DFT results

transition-state theory on optB88-vdW//r2SCAN+rVV10 gives the reaction Hf(NMe2)4 → HfC8H24N4(H)* (in which the surface's O-H bond parts, with what it took from the surface in brackets; Hf(NMe2)4 = tetrakis(dimethylamido)hafnium) at a full inhibitor layer of acetylacetone (enol) (bound by Hacac + OH* → C5H7O2* + H2O; 3.3 per nm²), less one molecule per cell, on a-HfO$_2$ with a surface OH coverage of 6.7 per nm² (1.19 nm² cell, gas at 10 Pa) (remark: not checked against measurements; from a constrained structure, not a true saddle; one patch of a glass that a learned potential made; the top may be a constrained point on the way into the layer; with estimated vibrations) an Arrhenius activation energy for reaction from the adsorbed state (250 °C) of 0.42 eV, a log10 of the rate constant from the adsorbed state in s⁻¹ at 250 °C of 4.8, a lg(k$_{rev}$/s⁻¹), T = 250 °C of 11.4 and a log10 of the forward rate per site in s⁻¹ at 250 °C, ignoring the reverse reaction of -1.8. r2SCAN-D4//ωB97X-D3(BJ) predicts that the gas-phase dissociation HfPhCl3 → HfPhCl2 + Cl (remark: not checked against measurements) has an energy required to break the bond at T = 0 K of 5.40 eV. rev-vdW-DF2 with spin-orbit coupling predicts that an antiparallel bilayer of HfS2 in AbC AcB stacking (under a vertical pressure of 2 GPa, sites lettered from the bottom, anions in capitals) (remark: not checked against measurements) has an absolute Γ-point VBM position (referenced to the vacuum above) of -6.382 eV, a fraction of the VBM probability density in layer 1 from the bottom of 65 %, a fraction of the VBM probability density in layer 2 from the bottom of 35 %, an energy of the conduction band bottom at M with the top-side vacuum level set to zero of -5.345 eV, a layer-projected weight of the conduction band minimum (CBM) on layer 1 from the bottom of 28 % and a layer-projected weight of the conduction band minimum (CBM) on layer 2 from the bottom of 72 %. a mean-field microkinetic model on optB88-vdW//rev-vdW-DF2 (worse than guessing on published processes) predicts that Ru growth on Ru(0001) by thermal ALD with Ru(acac)2(CO)$_2$ as the precursor and CH$_3$CH$_2$I followed by H$_2$ as co-reactants (doses: 10 Pa for 2 s then 100 Pa for 10 s then 100 Pa for 10 s, with 5 s purges, acac: acetylacetonate) (remark: this model missed its lab check; the model has no sink for the precursor's carbon, so any that stays limits growth; no growth of Ru, with solid C favoured; that may be false, as this functional puts deposition too far uphill) has a net Ru deposition per ALD cycle at 100 °C of 0.025 atoms/nm². r2SCAN-D4//ωB97X-D3(BJ) predicts that the fragmentation of an isolated Ir(NH$_2$)$_3$ molecule into Ir(NH$_2$)$_2$⁻ and NH$_2$ upon electron attachment (remark: not checked against measurements) has a minimum energy thermochemically required for the reaction at 0 K of 2.37 eV. r2SCAN ΔSCF on r2SCAN+rVV10 geometries gives a C atom (in C10H14IrO4; bonded to O and 2 C; one of 4 alike) of the adsorbed product of the step Si-H* + Ir(acac)3 → Si-Ir(acac)2* + Hacac on H-covered Si(100)-p(2×1) with all dimers doubly occupied (one H per dimer Si) (coverage 0.85 per nm²) (remark: its lab check passed, but had no case like this; the product may have lower forms; less sure, as electrons probably drifted into a level that the hole pulls down) a C 1s core ionization energy (relative to the vacuum level of the surface with no adsorbate, calibrated using one experimental peak) of 291.33 eV. RPBE//r2SCAN+rVV10 gives the reaction HF(g) → HF(surface, split or whole) on HF-dosed m-ZrO$_2$($\bar{1}$11), initially clean, at an uptake of 6.8 HF nm⁻² (1.33 nm² cell) (remark: not checked against measurements; a rebuilt layer, which a real surface needn't reach) a mean ΔE$_{rxn}$ from zero up to this coverage of -1.20 eV and a mean reaction energy between 5.3 nm⁻² and this coverage of -1.18 eV. dielectric-dependent range-separated hybrid r2SCAN predicts that a vacancy of W in free-standing monolayer WSe2 (2H) under 4% biaxial tension has a favoured charge state q for E$_F$ in the middle of the gap of 0.00 e, a highest accessible stable charge state q of 1 e and a minimum stable defect charge q$_{min}$ of -1 e. r²SCAN gives an O atom (bonded to 3 In and 1 Ga; 3.40 Å from the defect) at interstitial H (charge -1; as H on metal; nearest metals Ga at 1.8 Å, In at 1.8 Å, In at 2.9 Å, Ga at 3.0 Å and Ga at 3.3 Å) in amorphous In-Ga mixed oxide with a molar In-to-Ga ratio of 2:1 (remark: not checked against measurements; a learned potential made the glass; usually not the lowest form at this charge; without the cell's charged background, about 0.2 eV higher per unit of positive charge; with the core hole its sign may differ) an O 1s binding energy shift without final-state effects, relative to the O average in the defect-free film of 0.66 eV and an initial-state ΔBE(O 1s) vs. the same atom without the defect of 0.11 eV. scalar-relativistic r2SCAN gives an isolated pair of neutral Sc and Tl atoms (lowest electronic state found, head-on collision, by centre-of-mass energy) (remark: not checked against measurements; lacks spin-orbit coupling, which matters here) a distance of closest approach at 1 eV of 2.171 Å, a distance of closest approach at 3 eV of 2.012 Å, a distance of closest approach at 10 eV of 1.745 Å, a distance of closest approach at 30 eV of 1.460 Å and a distance of closest approach at 100 eV of 1.147 Å. ωB97M-V//ωB97X-D3(BJ) predicts that gaseous Cu(acac)(CO) (name: (acetylacetonato)(carbonyl)copper) (remark: not checked against measurements) has an IP_vert of 8.27 eV and an ionization energy (adiabatic) of 7.86 eV. transition-state theory on rev-vdW-DF2//r2SCAN+rVV10 predicts that the reaction PH3(g) + H* → PH2* + H2(g) (exchange with a surface group; the molecule's H atom bonds to the surface group's H atom, and the rest of the molecule stays on the surface) at a surface P atom on H:GaP(001)-2×2 (one H on each dimer, 1.18 nm² cell) (remark: not checked against measurements) has a common logarithm of the barrier-crossing frequency per free site, in s⁻¹, from the gas at 1 Torr and 400 °C of -9.0, a common logarithm of the barrier-crossing frequency per free site, in s⁻¹, from the gas at 1 Torr and 550 °C of -6.9, a common logarithm of the barrier-crossing frequency per free site, in s⁻¹, from the gas at 1 Torr and 700 °C of -5.4, a log10(k/s⁻¹) from the adsorbed state at 400 °C of -1.5 and a log10(k/s⁻¹) from the adsorbed state at 550 °C of 0.8. HSE06 on r2SCAN geometries gives an H atom (neighbours Ga at 1.60 Å (which has 3 O), Zn at 2.00 Å (3 O), In at 2.40 Å (4 O); nearest O at 2.65 and 2.66 Å) at an O vacancy holding one H (charge +1; as H on metal; the missing O was bonded to 1 In, 1 Ga and 1 Zn; nearest metals Ga at 1.7 Å, Zn at 2.1 Å, In at 2.3 Å, Zn at 2.8 Å and Zn at 3.0 Å) in amorphous InGaZnO4 (remark: such values missed their lab check, which had only other elements; a learned potential made the glass) a quadrupolar coupling C_Q(²H) of 0.071 MHz and an electric-field-gradient (EFG) asymmetry η of 0.26. GGA-PBEsol predicts that a substrate-free layer, 1.87 nm thick, parallel to the (111) plane of CoAl intermetallic (Pm$\bar{3}$m, #221) (23 atomic layers, both faces Al-terminated, 300 K, current along [1-21]) (remark: not checked against measurements) has a Sharvin conductance per unit width of 11.0 G₀/nm, a ballistic conductance per unit cross-sectional area of 0.454 ×10¹⁵ S/m², a ballistic conductance per area normalized to the bulk value of 1.02 and a conductivity relative to bulk at the same constant relaxation time of 0.800. PBEsol + Boltzmann transport with a constant relaxation time gives Ca2Ir2Si (C2/c) (r2SCAN structure, axes b < c < a) (remark: the same calculation in r2SCAN missed its lab check on Hall coefficients for a constant mean free path; so anisotropic that a polycrystal's value can lie far from the mean) a 295 K ordinary Hall coeff. (low field, avg. over directions, − for electrons, + for holes) of 3.27 ×10⁻¹⁰ m³/C. TASK on r2SCAN geometries predicts that 4H-SiC (P63mc) doped with germanium to 1.0×10²¹ cm⁻³ (2.08% of the carbon sites) (periodic array of neutral dopants, site beside 4 Si (quasi-cubic), at the undoped r2SCAN lattice, site symmetry 3m, no spin-orbit coupling) (remark: not checked against measurements; another form is close in energy, and other methods may prefer it) has a mean energy of the Ge p level in the valence band (above the valence band edge) of -0.30 eV, a bottom of the Ge p level in the valence band (above the valence band edge) of -0.45 eV, a top of the Ge p level in the valence band (above the valence band edge) of -0.14 eV, a filling of the Ge p level in the valence band of 100 % and a share on Ge of the Ge p level in the valence band of 27 %. r2SCAN-D4/SMD//B3LYP-D4 gives the aqueous cleavage of the Si-O bond of Si(OH)3-OHf(OH)3 (a cluster model of a silicate of Hf) by OH⁻ (3 further explicit waters, etchant at 1 mol/L, associative path) (remark: this method missed its lab check; in ωB97M-V/SMD it lies below a neighboring minimum, so is no barrier from that side; includes the metal's uptake of water; the metal may hold too few waters; forms with a further bridge, which can be much lower, were left out) a TS2 free energy referenced to the free reactants (H-transfer step, T = 25 °C) of -21.7 kJ/mol. rev-vdW-DF2 gives the reaction CHNH2* → NH2* + CH* on Si-terminated PtSi(011) (axes b < a < c) (remark: this method missed its lab check) an activation energy from the adsorbed reactant of 1.20 eV. PBE0-D3(BJ)//ωB97X-D3(BJ) gives Cl atom loss from gaseous CoClBr$_2$ to form CoBr$_2$ (remark: not checked against measurements) an energy required to break the bond at T = 0 K of 2.00 eV. RPBE//rev-vdW-DF2 gives the reaction H2O* → OH* + H* on Ir(111) precovered with 9.7 O per nm² (1.03 nm² cell) (remark: not checked against measurements; the layer rearranges into a higher form than its reference, and a lower one may exist; the search may have missed a lower arrangement of the layer) a reaction energy relative to isolated adsorbed species, without coadsorbate interactions of 1.06 eV. HISS predicts that oxygen interstitial (O_i) in a-In-Ga-Zn-O with In:Ga:Zn = 1:3:2 (at a site where it rests at charge 0 as a peroxide ion, with O bonded to Ga at 1.88 Å, Zn at 2.08 Å, and O bonded to Ga at 1.84 Å) (remark: a learned potential made the glass; not checked against measurements, and a related check on crystals missed; a single hole may be bound too weakly; one site in one model) has a charge-state transition level (0/1-) under the CBM of 1.54 eV, a charge-state transition level (1-/2-) under the CBM of 1.92 eV, a charge-state transition level (0/1-) referenced to the VBM of 2.21 eV and a charge-state transition level (1-/2-) referenced to the VBM of 1.83 eV. GGA-PBEsol gives wurtzite Al0.75Sc0.25N with Mg on 8.33% of the cation sites and Si on 8.33% of the cation sites (stress-free, one quasi-random Al28Sc12Si4Mg4N48 cell) a κ$_⊥$ (static, perpendicular to c, fixed strain) of 9.81 and a static dielectric constant along c at fixed strain of 13.50. ωB97M-V/SMD//B3LYP-D4 with no outer waters predicts that the monoanion [Ge(C$_6$H$_5$O$_7$)(OH)$_2$(H$_2$O)]⁻ in water solution (octahedral, singlet, ligand bound by 1 alcohol O and 2 carboxyl O, protonated at carboxyl O; ligand, in any protonation state: citrate) has an IAO-derived charge on the germanium atom of 1.69 e, an intrinsic atomic orbital charge on the citrate ligand of -1.89 e, an average IAO charge per hydroxide ligand of -0.50 e, a total IAO partial charge of the H₂O ligand of 0.21 e and a most positive H atomic charge (IAO) of 0.442 e. rev-vdW-DF2//r2SCAN+rVV10 gives Si(nPr)(OMe)3 adsorbed on α-cristobalite SiO2(101) with 2.4 OSiMe3 and 2.4 OH per nm² (coverage 0.61 per nm², intact) (remark: not checked against measurements; distant slab atoms move, so it may depend on the cell's size; one of several forms of this termination) an adsorbate binding energy E$_b$ (more negative = stronger binding) of -0.64 eV. r²SCAN gives P at the fcc Rh Σ5 (310)[001] symmetric tilt GB (most stable interstitial site, one solute atom per 0.91 nm²) (remark: this method missed its lab check) a segregation energy ΔE$_{seg}$ from a bulk Rh substitutional site (negative if bound) of -1.80 eV. PBEsol on r2SCAN+rVV10 geometries predicts that rutile TiO2 with 1 Y for Ti and 1 Cl for O in 8 formula units (lowest arrangement found, stress-free, space group Cm, the ideal rutile cell's axes a ≤ b) (remark: not checked against measurements; its symmetry isn't settled) has an average oxygen Born charge along a of -2.73 e, a bb component of the Born effective charge tensor averaged over O sites of -2.74 e, a mean Born effective charge Z*$_{cc}$ of O of -3.20 e, an average chlorine Born charge along a of -1.34 e, a bb component of the Born effective charge tensor averaged over Cl sites of -1.34 e and a mean Born effective charge Z*$_{cc}$ of Cl of -1.59 e. r2SCAN+rVV10 predicts that a TiC(001)/P4mm-BaTiO$_3$(001)/TiC(001) capacitor under short-circuit boundary conditions (16 cation planes thick, ending in TiO2 below and BaO above, rock-salt TiC strained to fit the film, abrupt single-domain model, polarized toward the top interface, at the interface that the polarization points toward) (remark: not checked against measurements; the electrode is strained by up to 8.2%) has a height of the first electrode layer above the film's outermost cations of 2.97 Å, an interface-plane rumpling on the electrode side of 0.31 Å, a net Bader charge on the half of the electrode adjacent to the interface of -0.59 e/nm², an average Bader charge per O atom in the film's outermost O layer of -1.25 e and a maximum protrusion of film oxygen beyond the film's outermost cations of -0.10 Å. PBE0-D3(BJ)//ωB97X-D3(BJ) predicts that gaseous ZnEt2(SMe2) (name: (dimethyl sulfide)diethylzinc) (remark: not checked against measurements; more diffuse functions might bind the anion more; the ion is at best metastable; a dipole-bound anion wouldn't show in this basis) has an EA (adiabatic, anion made up of loosely associated fragments) of -0.44 eV. transition-state theory with Eckart tunneling on PBE0-D3(BJ)//ωB97X-D3(BJ) predicts that the gas-phase ligand exchange IrF6 + Al(C2H5)3 → Ir(C2H5)F5 + Al(C2H5)2F (remark: not checked against measurements; in ωB97M-V at 300 °C it's limited by collisions, so only an upper bound; overstated, as the saddle lies below the reactants; the pair may be trapped as a complex; strong spin-orbit coupling is left out) has a log10 rate constant (cm3 molecule-1 s-1, 100 °C, high-P limit) of -9.6, a log10 rate constant (cm3 molecule-1 s-1, 200 °C, high-P limit) of -9.6, a log10 rate constant (cm3 molecule-1 s-1, 300 °C, high-P limit) of -9.5 and a log10 rate constant (cm3 molecule-1 s-1, 400 °C, high-P limit) of -9.5. r2SCAN+rVV10//rev-vdW-DF2 gives cyclo[C(CH$_2$CH$_3$)CH$_2$CH$_2$CH$_2$CH$_2$CH$_2$](ads) on Mo(110) (remark: the same calculation in rev-vdW-DF2 missed its lab check) a formation energy referenced to gas-phase CH$_4$ and H$_2$ of 5.36 eV. GGA-PBEsol gives Li$_2$MgTl intermetallic (Fm$\bar{3}$m, #225) (r2SCAN structure) a ballistic conductance per unit area across the (001) plane of 0.640 ×10¹⁵ S/m², a ballistic conductance per unit area across the (110) plane of 0.665 ×10¹⁵ S/m² and a ballistic conductance per unit area across the (111) plane of 0.681 ×10¹⁵ S/m². RPBE//r2SCAN+rVV10 predicts that the etch step (*Ge)2(*SiH)GeH + Br(g) → (*Ge)2(*SiH)Ge• + HBr(g) (Br• taking H) on Si0.5Ge0.5(100)-(2×1), with one H on each dimer atom (1.22 nm² cell) (remark: not checked against measurements; one random arrangement of the alloy) has a desorption energy of the gas-phase product of -0.01 eV.